Computed values

Zr8C3ON4 (space group R-3m)
functional: r2SCAN
real part of the dielectric constant at a wavelength of 633 nm: -8.3
optical dielectric constant (imaginary part, 633 nm): 5.0

La3Ni2Rh7 (space group R-3m)
functional: r2SCAN
real part of the dielectric constant at a wavelength of 633 nm: -8.7
optical dielectric constant (imaginary part, 633 nm): 26

Ta5Pt3 (space group Cmmm)
functional: r2SCAN
real part of the dielectric constant at a wavelength of 633 nm: -6.4
optical dielectric constant (imaginary part, 633 nm): 24

Pd6Cu5Se (space group Immm)
functional: r2SCAN
real part of the dielectric constant at a wavelength of 633 nm: -7.5
optical dielectric constant (imaginary part, 633 nm): 20

V4Al2CN (space group P-3m1)
functional: r2SCAN
real part of the dielectric constant at a wavelength of 633 nm: 8.8
optical dielectric constant (imaginary part, 633 nm): 12

TiCuAuAl (space group F-43m)
functional: r2SCAN
real part of the dielectric constant at a wavelength of 633 nm: 1.6
optical dielectric constant (imaginary part, 633 nm): 12

Ba2FeSnO6 (space group Fm-3m)
functional: r2SCAN+U
real part of the dielectric constant at a wavelength of 633 nm: 0.33
optical dielectric constant (imaginary part, 633 nm): 1.2

SrScPt2 (space group P4/mmm)
functional: r2SCAN
real part of the dielectric constant at a wavelength of 633 nm: -6.2
optical dielectric constant (imaginary part, 633 nm): 13

Heusler LuPd2Sn
functional: r2SCAN
real part of the dielectric constant at a wavelength of 633 nm: -7.8
optical dielectric constant (imaginary part, 633 nm): 17

Ca2Ag3Zn5 (space group P-4m2)
functional: r2SCAN
real part of the dielectric constant at a wavelength of 633 nm: -20
optical dielectric constant (imaginary part, 633 nm): 9.7

AsTe2 (space group Pnma)
functional: r2SCAN+rVV10
real part of the dielectric constant at a wavelength of 633 nm: 2.0
optical dielectric constant (imaginary part, 633 nm): 13

Mo5Al (space group C2/m)
functional: r2SCAN
real part of the dielectric constant at a wavelength of 633 nm: 4.2
optical dielectric constant (imaginary part, 633 nm): 36

Pd12Sn3Ge (space group P4/mmm)
functional: r2SCAN
real part of the dielectric constant at a wavelength of 633 nm: -12
optical dielectric constant (imaginary part, 633 nm): 39

Sc2RhAl (space group P4/mmm)
functional: r2SCAN
real part of the dielectric constant at a wavelength of 633 nm: 2.0
optical dielectric constant (imaginary part, 633 nm): 21

Y2Pd5Cu5 (space group Pmmm)
functional: r2SCAN
real part of the dielectric constant at a wavelength of 633 nm: -7.2
optical dielectric constant (imaginary part, 633 nm): 17

Sc2Pt3AuSi4 (space group P-4m2)
functional: r2SCAN
real part of the dielectric constant at a wavelength of 633 nm: 2.8
optical dielectric constant (imaginary part, 633 nm): 14

BaPtSn2 (space group Cmcm)
functional: r2SCAN
real part of the dielectric constant at a wavelength of 633 nm: 3.3
optical dielectric constant (imaginary part, 633 nm): 14

Nb2MoFe (space group P4/mmm)
functional: r2SCAN
real part of the dielectric constant at a wavelength of 633 nm: 4.7
optical dielectric constant (imaginary part, 633 nm): 30

YScPt6 (space group P4/mmm)
functional: r2SCAN
real part of the dielectric constant at a wavelength of 633 nm: 22
optical dielectric constant (imaginary part, 633 nm): 24

Y6C2Se2S (space group C2/m)
functional: r2SCAN
real part of the dielectric constant at a wavelength of 633 nm: 5.7
optical dielectric constant (imaginary part, 633 nm): 5.9

GaAl (space group I41/amd)
functional: r2SCAN
real part of the dielectric constant at a wavelength of 633 nm: -65
optical dielectric constant (imaginary part, 633 nm): 26

Ta5Ga2Si (space group I4/mcm)
functional: r2SCAN
real part of the dielectric constant at a wavelength of 633 nm: 3.0
optical dielectric constant (imaginary part, 633 nm): 19

Gd3GaO (space group Pm-3m)
functional: r2SCAN
real part of the dielectric constant at a wavelength of 633 nm: -5.9
optical dielectric constant (imaginary part, 633 nm): 23

Sr3Cu4Al4 (space group I-43m)
functional: r2SCAN
real part of the dielectric constant at a wavelength of 633 nm: -5.8
optical dielectric constant (imaginary part, 633 nm): 20

Mg5Pd4Zn4 (space group I4/m)
functional: r2SCAN
real part of the dielectric constant at a wavelength of 633 nm: -16
optical dielectric constant (imaginary part, 633 nm): 11

Ca3Ni6RuB2 (space group R-3m)
functional: r2SCAN
real part of the dielectric constant at a wavelength of 633 nm: -7.2
optical dielectric constant (imaginary part, 633 nm): 16

Sc2Pd9Ag (space group P4/mmm)
functional: r2SCAN
real part of the dielectric constant at a wavelength of 633 nm: 9.9
optical dielectric constant (imaginary part, 633 nm): 19

TiV2B4 (space group Immm)
functional: r2SCAN
real part of the dielectric constant at a wavelength of 633 nm: 1.1
optical dielectric constant (imaginary part, 633 nm): 21

CeFeSiN (space group P4/nmm)
functional: r2SCAN
real part of the dielectric constant at a wavelength of 633 nm: 5.4
optical dielectric constant (imaginary part, 633 nm): 16

Mg2Pt2Zn (space group Immm)
functional: r2SCAN
real part of the dielectric constant at a wavelength of 633 nm: -1.9
optical dielectric constant (imaginary part, 633 nm): 9.4

La2Ni4GeAs3 (space group P-4m2)
functional: r2SCAN
real part of the dielectric constant at a wavelength of 633 nm: 1.7
optical dielectric constant (imaginary part, 633 nm): 14

Ag4AuGa3 (space group I4/mmm)
functional: r2SCAN
real part of the dielectric constant at a wavelength of 633 nm: -24
optical dielectric constant (imaginary part, 633 nm): 14